[PBEsol] YTi2N3 [I4/mmm], biaxial ε_∥ = +2%, (001) plane (remark: doubtful: the average over energy may be far from the value at the Fermi level itself, and can even change the other way): density of states within about 0.2 eV of the Fermi energy = 0.404 states/eV per atom
[r2SCAN+rVV10] V3C [Cmcm]: density of states within about 0.2 eV of the Fermi energy = 0.486 states/eV per atom
[r2SCAN+rVV10] HfZr2C2 [Immm]: density of states within about 0.2 eV of the Fermi energy = 0.420 states/eV per atom
[v2-sregTM] Pt3Al [Pm-3m], +2% biaxial strain in the (111) plane: density of states within about 0.2 eV of the Fermi energy = 0.685 states/eV per atom, average band velocity magnitude at E_F = 3.826 10⁵ m/s
[r2SCAN+D3(BJ)+SOC] AgF2 [Cmce] (remark: doubtful: a missing or small moment may come from starting with too little spin, or none): density of states within about 0.2 eV of the Fermi energy = 0.536 states/eV per atom
[PBEsol] Ru2Co7Ni [P3m1], at 20 GPa: density of states within about 0.2 eV of the Fermi energy = 0.999 states/eV per atom, spin polarisation in the vicinity of the Fermi level = -21.59 %, largest local spin magnetic moment μ_spin = 1.564 Bohr magnetons
[LDA+SOC] TaPd [Pm-3m]: density of states within about 0.2 eV of the Fermi energy = 1.229 states/eV per atom, average band velocity magnitude at E_F = 4.017 10⁵ m/s, structural energy difference relative to the P4/nmm form = 348.3 meV atom⁻¹
[r2SCAN] PtPdSi2 [P2_1/m], biaxial ε_∥ = -3%, (100) plane: density of states within about 0.2 eV of the Fermi energy = 0.239 states/eV per atom, strain energy E_s = 25.54 meV atom⁻¹, mean in-plane stress (negative in compression) = -8.884 GPa
[r2SCAN+SOC] NbTa2W5 [Pm]: density of states within about 0.2 eV of the Fermi energy = 0.486 states/eV per atom
[PBEsol] ZrBi2Sb [Cmc21]: density of states within about 0.2 eV of the Fermi energy = 0.483 states/eV per atom, shear modulus (VRH average) = 40.26 GPa, Hill-averaged Young's modulus = 102.2 GPa, polycrystalline Poisson's ratio ν (Hill average) = 0.270, aggregate compressional wave velocity V_P = 3.567 km s⁻¹, polycrystalline transverse sound velocity = 2.003 km s⁻¹
[PBEsol] WCrPd4 [P4/mmm] (remark: not the ground state; doubtful): density of states within about 0.2 eV of the Fermi energy = 0.943 states/eV per atom
[HSE12s] La4PTe3 [R-3m]: density of states within about 0.2 eV of the Fermi energy = 0.428 states/eV per atom